Simulation summary

[r2SCAN] hexagonal Fe5Y12C15 in No. 189: states at the Fermi level per eV per atom of its element (Y 4d) = 0.38, states at the Fermi level per eV per atom of its element (Fe 3d) = 0.30, states at the Fermi level per eV per atom of its element (C 2p) = 0.11
[r2SCAN] orthorhombic Ni5GdSi3 in No. 62: states at the Fermi level per eV per atom of its element (Gd 5d) = 0.55, states at the Fermi level per eV per atom of its element (Gd 4f) = 0.023, states at the Fermi level per eV per atom of its element (Ni 3d) = 0.46, states at the Fermi level per eV per atom of its element (Si 3p) = 0.30
[r2SCAN] hexagonal AlGa2Mg5 in No. 194: states at the Fermi level per eV per atom of its element (Ga 4s) = 0.047, states at the Fermi level per eV per atom of its element (Ga 4p) = 0.43, states at the Fermi level per eV per atom of its element (Al 3p) = 0.26
[r2SCAN] tetragonal Ga2RhNb in No. 123: states at the Fermi level per eV per atom of its element (Nb 4d) = 0.65, states at the Fermi level per eV per atom of its element (Rh 4d) = 0.49, states at the Fermi level per eV per atom of its element (Ga 4s) = 0.027, states at the Fermi level per eV per atom of its element (Ga 4p) = 0.15
[r2SCAN] rhombohedral Ni8Mg3La in No. 160: states at the Fermi level per eV per atom of its element (La 5d) = 0.58, states at the Fermi level per eV per atom of its element (La 4f) = 0.071, states at the Fermi level per eV per atom of its element (Ni 3d) = 0.86
[r2SCAN] rhombohedral Os2Ti5 in No. 166: states at the Fermi level per eV per atom of its element (Ti 3d) = 0.73, states at the Fermi level per eV per atom of its element (Os 5d) = 0.12
[r2SCAN+rVV10] monoclinic Bi2Y6As3Te in No. 12: states at the Fermi level per eV per atom of its element (Te 5p) = 0.051
[r2SCAN] cubic AuCoV6 in No. 200: states at the Fermi level per eV per atom of its element (V 3d) = 1.20, states at the Fermi level per eV per atom of its element (Co 3d) = 0.83, states at the Fermi level per eV per atom of its element (Au 5d) = 0.26
[r2SCAN] tetragonal RuCoLaGe2 in No. 119: states at the Fermi level per eV per atom of its element (La 5d) = 0.80, states at the Fermi level per eV per atom of its element (La 4f) = 0.081, states at the Fermi level per eV per atom of its element (Co 3d) = 0.66, states at the Fermi level per eV per atom of its element (Ru 4d) = 0.53, states at the Fermi level per eV per atom of its element (Ge 4s) = 0.031, states at the Fermi level per eV per atom of its element (Ge 4p) = 0.24
[r2SCAN] trigonal In2SrBaGe2 in No. 164: states at the Fermi level per eV per atom of its element (Ba 5d) = 0.60, states at the Fermi level per eV per atom of its element (Sr 4d) = 0.37, states at the Fermi level per eV per atom of its element (In 5s) = 0.047, states at the Fermi level per eV per atom of its element (In 5p) = 0.29, states at the Fermi level per eV per atom of its element (Ge 4s) = 0.013, states at the Fermi level per eV per atom of its element (Ge 4p) = 0.25
[r2SCAN] B2 PdAl in Pm-3m: states at the Fermi level per eV per atom of its element (Pd 4d) = 0.20, states at the Fermi level per eV per atom of its element (Al 3p) = 0.29
[r2SCAN] Y2RuCu in P4/mmm: states at the Fermi level per eV per atom of its element (Y 4d) = 0.67, states at the Fermi level per eV per atom of its element (Ru 4d) = 0.52, states at the Fermi level per eV per atom of its element (Cu 3d) = 0.10
[r2SCAN+rVV10] hexagonal TiBaTe3 in No. 194: states at the Fermi level per eV per atom of its element (Ba 5d) = 0.10, states at the Fermi level per eV per atom of its element (Ti 3d) = 0.27, states at the Fermi level per eV per atom of its element (Te 5s) = 0.003, states at the Fermi level per eV per atom of its element (Te 5p) = 0.53
[r2SCAN] orthorhombic SnNi2La in No. 62: states at the Fermi level per eV per atom of its element (La 5d) = 0.44, states at the Fermi level per eV per atom of its element (La 4f) = 0.039, states at the Fermi level per eV per atom of its element (Ni 3d) = 0.31, states at the Fermi level per eV per atom of its element (Sn 5s) = 0.011, states at the Fermi level per eV per atom of its element (Sn 5p) = 0.23
[r2SCAN] tetragonal IrEuSi3 in No. 107: states at the Fermi level per eV per atom of its element (Eu 5d) = 0.20, states at the Fermi level per eV per atom of its element (Eu 4f) = 1.03, states at the Fermi level per eV per atom of its element (Ir 5d) = 0.23, states at the Fermi level per eV per atom of its element (Si 3p) = 0.17
[r2SCAN+rVV10] tetragonal SnY2Te in No. 123: states at the Fermi level per eV per atom of its element (Y 4d) = 0.30, states at the Fermi level per eV per atom of its element (Sn 5s) = 0.004, states at the Fermi level per eV per atom of its element (Sn 5p) = 0.30, states at the Fermi level per eV per atom of its element (Te 5s) = 0.001, states at the Fermi level per eV per atom of its element (Te 5p) = 0.036
[r2SCAN+rVV10] hexagonal AuRbTe in No. 194: states at the Fermi level per eV per atom of its element (Au 5d) = 0.016, states at the Fermi level per eV per atom of its element (Te 5s) = 0.00, states at the Fermi level per eV per atom of its element (Te 5p) = 0.039
[r2SCAN] monoclinic Ir4NaS8 in No. 8: states at the Fermi level per eV per atom of its element (Ir 5d) = 0.37, states at the Fermi level per eV per atom of its element (S 3p) = 0.27
[r2SCAN] tetragonal MoTiCu6Se8 in No. 111: states at the Fermi level per eV per atom of its element (Cu 3d) = 0.061, states at the Fermi level per eV per atom of its element (Ti 3d) = 0.015, states at the Fermi level per eV per atom of its element (Mo 4d) = 0.81, states at the Fermi level per eV per atom of its element (Se 4p) = 0.080
[r2SCAN] trigonal Cu3NiSr2Si2 in No. 156: states at the Fermi level per eV per atom of its element (Sr 4d) = 0.40, states at the Fermi level per eV per atom of its element (Ni 3d) = 0.64, states at the Fermi level per eV per atom of its element (Cu 3d) = 0.086, states at the Fermi level per eV per atom of its element (Si 3p) = 0.39
[r2SCAN] tetragonal MoTa4 in No. 139: states at the Fermi level per eV per atom of its element (Ta 5d) = 0.91, states at the Fermi level per eV per atom of its element (Mo 4d) = 0.98
[r2SCAN] hexagonal In2AuSr3Ba3 in No. 189: states at the Fermi level per eV per atom of its element (Ba 5d) = 0.40, states at the Fermi level per eV per atom of its element (Sr 4d) = 0.35, states at the Fermi level per eV per atom of its element (Au 5d) = 0.016, states at the Fermi level per eV per atom of its element (In 5s) = 0.021, states at the Fermi level per eV per atom of its element (In 5p) = 0.77
[r2SCAN] tetragonal AgRh3Zr8 in No. 123: states at the Fermi level per eV per atom of its element (Zr 4d) = 0.57, states at the Fermi level per eV per atom of its element (Rh 4d) = 0.59, states at the Fermi level per eV per atom of its element (Ag 4d) = 0.047
[r2SCAN] La7CoPt4 in Cm: states at the Fermi level per eV per atom of its element (La 5d) = 0.80, states at the Fermi level per eV per atom of its element (La 4f) = 0.087, states at the Fermi level per eV per atom of its element (Co 3d) = 0.22, states at the Fermi level per eV per atom of its element (Pt 5d) = 0.073
[r2SCAN] LaScPd2Sn2 in P-3m1: states at the Fermi level per eV per atom of its element (La 5d) = 0.56, states at the Fermi level per eV per atom of its element (La 4f) = 0.067, states at the Fermi level per eV per atom of its element (Sc 3d) = 0.38, states at the Fermi level per eV per atom of its element (Pd 4d) = 0.17, states at the Fermi level per eV per atom of its element (Sn 5s) = 0.011, states at the Fermi level per eV per atom of its element (Sn 5p) = 0.33
[r2SCAN] La3Ir2Pt2Ge4 in Immm: states at the Fermi level per eV per atom of its element (La 5d) = 0.79, states at the Fermi level per eV per atom of its element (La 4f) = 0.092, states at the Fermi level per eV per atom of its element (Ir 5d) = 0.30, states at the Fermi level per eV per atom of its element (Pt 5d) = 0.25, states at the Fermi level per eV per atom of its element (Ge 4s) = 0.021, states at the Fermi level per eV per atom of its element (Ge 4p) = 0.43
[r2SCAN+rVV10] Sn4BiSb3 in Pm-3m: states at the Fermi level per eV per atom of its element (Sn 5s) = 0.12, states at the Fermi level per eV per atom of its element (Sn 5p) = 0.31, states at the Fermi level per eV per atom of its element (Bi 6s) = 0.036, states at the Fermi level per eV per atom of its element (Bi 6p) = 0.39, states at the Fermi level per eV per atom of its element (Sb 5s) = 0.038, states at the Fermi level per eV per atom of its element (Sb 5p) = 0.41
[r2SCAN] γ′-AlPt3: states at the Fermi level per eV per atom of its element (Pt 5d) = 0.76, states at the Fermi level per eV per atom of its element (Al 3p) = 0.14
[r2SCAN] hexagonal Al3Cu2Ba in No. 191: states at the Fermi level per eV per atom of its element (Ba 5d) = 0.42, states at the Fermi level per eV per atom of its element (Cu 3d) = 0.079, states at the Fermi level per eV per atom of its element (Al 3p) = 0.36
[r2SCAN] Ti3V in Fm-3m: states at the Fermi level per eV per atom of its element (Ti 3d) = 0.76, states at the Fermi level per eV per atom of its element (V 3d) = 0.37
[r2SCAN] cubic ScMg6S8 in No. 225: states at the Fermi level per eV per atom of its element (Sc 3d) = 0.036, states at the Fermi level per eV per atom of its element (S 3p) = 0.79
[r2SCAN+rVV10] trigonal La3As2Te in No. 164: states at the Fermi level per eV per atom of its element (La 5d) = 0.43, states at the Fermi level per eV per atom of its element (La 4f) = 0.059, states at the Fermi level per eV per atom of its element (As 4s) = 0.001, states at the Fermi level per eV per atom of its element (As 4p) = 0.044, states at the Fermi level per eV per atom of its element (Te 5s) = 0.001, states at the Fermi level per eV per atom of its element (Te 5p) = 0.046